Simulation summary

[r2SCAN with HSE06 band edges] V on top of CdS(0001) (remark: this method failed a lab check: a barrier's change between two contacts on one III–V crystal; this method failed a lab check: a barrier's change between two nitrides or other such compounds on Si or Ge): φ_Bn = -0.01 eV, φ_Bp = 2.17 eV
[r2SCAN+rVV10 with HSE06 band edges] I-42d CdSnAs2(110) with an I4/m Ti5Te4(110) overlayer (remark: this method failed a lab check: a barrier's change between two metals on one substrate): φ_Bn = 0.11 eV, φ_Bp = 0.08 eV
[r2SCAN+rVV10 with HSE06 band edges] Fe(110)–GaTe monolayer interface (remark: this method failed a lab check: a barrier's change between two contacts, against spectra): φ_Bn = 0.636 eV, φ_Bp = 1.486 eV
[r2SCAN with HSE06 band edges] La on top of Cd2SeTe(001) (remark: this method failed a lab check: a barrier's change between two contacts on one III–V crystal; this method failed a lab check: a barrier's change between two nitrides or other such compounds on Si or Ge): φ_Bn = -0.04 eV, φ_Bp = 1.14 eV
[r2SCAN with HSE06 band edges] Hf2Ga3 on top of 4H-SiC(000-1) (remark: this method failed its lab check): φ_Bn = 2.20 eV, φ_Bp = 0.94 eV
[r2SCAN+rVV10 with HSE06 band edges] I4/mmm CaO2(001) with a Pbam Y4C5(110) overlayer (remark: this method failed a lab check: a barrier's change between two metals on one substrate): φ_Bn = 3.06 eV, φ_Bp = 2.05 eV
[r2SCAN with HSE06 band edges] HfNi2Si2 on top of AlGaN2(000-1) (remark: this method failed its lab check): φ_Bn = 1.20 eV, φ_Bp = 2.98 eV
[r2SCAN+rVV10 with HSE06 band edges] Pnma Li3PO4(100) with a P-62m TaN(10-10) overlayer (remark: this method failed a lab check: a barrier's change between two metals on one substrate): φ_Bn = 2.65 eV, φ_Bp = 5.32 eV
[r2SCAN+rVV10 with HSE06 band edges] I4/mcm CsN3(110) with a Pm-3m ScPt3(100) overlayer (remark: this method failed a lab check: a barrier's change between two metals on one substrate): φ_Bn = 4.14 eV, φ_Bp = 1.26 eV
[hybrid DFT (HSE06)] W in place of Ti at the interface of TiSi(101) on Si(001), 1.69×10¹⁴ per cm² (remark: an idealized interface; the same calculation in r2SCAN failed its lab check): electron injection barrier at the contact = 0.50 eV, hole barrier height = 0.66 eV
[r2SCAN with HSE06 band edges] Au3In on top of 3C-SiC(110) (remark: this method failed its lab check): φ_Bn = 0.68 eV, φ_Bp = 1.54 eV
[r2SCAN with HSE06 band edges] Pt2Ga3 on top of GaN(0001) (remark: this method failed its lab check): φ_Bn = 0.94 eV, φ_Bp = 2.21 eV
[r2SCAN+rVV10 with HSE06 band edges] SnO2(101) (rutile structure)–Au(001) interface: φ_Bn = 0.14 eV [measured: Au on SnO2: Schottky barrier for electrons 0.98 eV (298 K, photoresponse)]
[r2SCAN with HSE06 band edges] TiCu on F-terminated diamond(110) (remark: this method failed its lab check): φ_Bn = 2.04 eV, φ_Bp = 3.25 eV
[r2SCAN+rVV10 with HSE06 band edges] P21 HfZrO4(001) [ferroelectric hafnia (100)] with an I41md NbP(001) overlayer (remark: this method failed a lab check: a barrier's change between two metals on one substrate): φ_Bn = 1.80 eV, φ_Bp = 3.92 eV
[r2SCAN+rVV10 with HSE06 band edges] YF3(111) (β-YF3 structure)–Cu(001) interface: φ_Bn = 3.95 eV